First-principles data

We ran LDA on Rb2ZnO2 in I4/mmm and found that its hole effective mass mh* harmonically averaged over directions is 1.719 m0, its G_VRH is 7.86 GPa, its Hill Young's modulus EH is 22.15 GPa, its stiffness matrix element C11 is 47.93 GPa and its stiffness matrix element C12 is 29.30 GPa.

We ran r²SCAN on Cs2BaZn2Se3S in Cm (remark: doubtful) and found that its hole effective mass mh* harmonically averaged over directions is 0.881 m0.

When CaSnTe2 in P4/mmm, no. 123 is calculated with r²SCAN, the hole effective mass mh* harmonically averaged over directions is 0.049 m0.

We ran AK13 on ZnGa2S2Te2 in C2, no. 5 (remark: doubtful) and found that its hole effective mass mh* harmonically averaged over directions is 0.407 m0.

We ran mBEEF on In4AlAs5 in Imm2 and found that its hole effective mass mh* harmonically averaged over directions is 0.085 m0.

When CaAl2Te4 in Cccm, no. 66 is calculated with AM05 (remark: doubtful), the hole effective mass mh* harmonically averaged over directions is 0.475 m0.

When Zn4SSe2Te in Pmm2 is calculated with PBEsol+U (remark: doubtful), the hole effective mass mh* harmonically averaged over directions is 0.444 m0.

We ran TPSS on Al2Ga2SbAs3 in Pmm2 and found that its hole effective mass mh* harmonically averaged over directions is 0.148 m0.

We ran GGA-PBEsol on CaMgSi2P4 in I-4, no. 82 and found that its hole effective mass mh* harmonically averaged over directions is 0.498 m0 and its maximum zone-centre phonon frequency ω_max of the modelled cell is 512.4 cm-1.

When YSc5WO12 in P1, no. 1 is calculated with r²SCAN+rVV10 (remark: doubtful), the hole effective mass mh* harmonically averaged over directions is 1.329 m0.

When MgHfIrGa in F-43m, no. 216 is calculated with WC, the hole effective mass mh* harmonically averaged over directions is 0.533 m0.

When Cs3BS2O in Pm, no. 6 is calculated with HLE16 (remark: doubtful), the hole effective mass mh* harmonically averaged over directions is 9.165 m0.

We ran rVV10 on ScHBrI in R3m, no. 160 and found that its hole effective mass mh* harmonically averaged over directions is 0.857 m0, its G_VRH is 17.09 GPa, its Hill Young's modulus EH is 43.74 GPa, its stiffness matrix element C11 is 96.92 GPa and its stiffness matrix element C12 is 30.95 GPa.

When YScAl2N4 in C2/m, no. 12 is calculated with GGA-PBEsol, the hole effective mass mh* harmonically averaged over directions is 0.472 m0, the G_VRH is 114.8 GPa, the Hill Young's modulus EH is 289.7 GPa, the ν_VRH is 0.261 and the longitudinal sound velocity vl (polycrystalline) is 8.613 km/s.

We ran mBEEF on NaCuC2 in P4/mmm and found that its hole effective mass mh* harmonically averaged over directions is 1.754 m0.

We ran GGA-PBEsol on CaBi2O6 in P-31m, no. 162 (remark: doubtful) and found that its hole effective mass mh* harmonically averaged over directions is 3.525 m0.